[r2SCAN+rVV10] trigonal BiNiTe (P3m1): density of states within about 0.4 eV of the Fermi level = 0.417 states/eV per atom, highest zone-centre vibration of the computed cell = 222.9 cm⁻¹
[DFT-PBEsol] hexagonal AgCu3Nb2 (P-6m2): density of states within about 0.4 eV of the Fermi level = 0.387 states/eV per atom, highest zone-centre vibration of the computed cell = 271.0 cm⁻¹, energy of mixing from NbCu2 and NbAg2 in the P6/mmm structure = 37.36 meV/atom
[DFT-r2SCAN] orthorhombic ordered NbMo0.5W0.5 (Imm2): density of states within about 0.4 eV of the Fermi level = 0.697 states/eV per atom, highest zone-centre vibration of the computed cell = 255.6 cm⁻¹, energy of mixing from NbW and NbMo in the Fd-3m structure = 0.386 meV/atom
[HSEsol] orthorhombic Pt2MnTa (Fmmm): density of states within about 0.4 eV of the Fermi level = 0.410 states/eV per atom, spin polarisation near the Fermi level = -45.12 %, largest spin moment on one atom = 4.001 μB
[optPBE-vdW] orthorhombic AlGaZn2Li (F222): density of states within about 0.4 eV of the Fermi level = 0.384 states/eV per atom
[OFR2] orthorhombic PtCoCa2N2 (Pmmm): density of states within about 0.4 eV of the Fermi level = 0.512 states/eV per atom
[r2SCAN+D3(BJ)] 1T-platinum ditelluride: density of states within about 0.4 eV of the Fermi level = 0.370 states/eV per atom, highest zone-centre vibration of the computed cell = 174.3 cm⁻¹
[DFT (LDA)] L11 NiCu (remark: doubtful): density of states within about 0.4 eV of the Fermi level = 1.178 states/eV per atom, spin polarisation near the Fermi level = -7.32 %, largest spin moment on one atom = 0.085 μB